Computed values

an isolated pair of neutral Li and Cs atoms, lowest electronic state found, the interaction energy over the bare nuclei's repulsion
functional: scalar-relativistic r²SCAN
remark: not checked against measurements
φ(r = 0.8 Å): 0.0338
φ(r = 0.9 Å): 0.0260
φ(r = 1 Å): 0.0204
φ(r = 1.1 Å): 0.0163
φ(r = 1.2 Å): 0.0129
φ(r = 1.3 Å): 0.0102

otherwise H-covered diamond(001)-2×1, reaction CH3* → CH2* + H* (decomposition of an adsorbed fragment; the group's H moves to a surface C atom that is bonded to its site) at the two atoms of one dimer (C-CH3 and bare C), lateral cell area of 1.01 nm²
functional: ωB97M-V//r²SCAN+rVV10 with a CCSD(T) cluster correction
remark: r2SCAN+rVV10 missed its lab check on barriers
activation energy: 1.69 eV
reverse activation energy: 1.98 eV

the aqueous reaction H2O + P(O)(OH)2(OB(OH)2) → H3PO4 + B(OH)3, undissociated molecules at 1 mol/L in pure water, no explicit solvent
functional: ωB97M-V/SMD//B3LYP-D4
remark: checked against only a few measurements
free energy of reaction ΔG_r (T = 25 °C): -17.3 kJ/mol
electronic energy change of the reaction: -2.6 kJ/mol

Ga:Hf₀.₅Zr₀.₅O₂ in the antipolar Pbca phase, 6.25 cation% Ga, with compensating V_O on 1.56% of O sites, epitaxial constraint: polar phase (111), biaxial strain +1%, orientation of lowest energy for this phase, 1 SQS, Hf₁₅Zr₁₅Ga₂O₆₃
functional: r²SCAN
remark: not checked against measurements
minimum pseudocubic lattice parameter: 5.038 Å
length of the middle pseudocubic axis: 5.099 Å
longest pseudocubic axis: 5.255 Å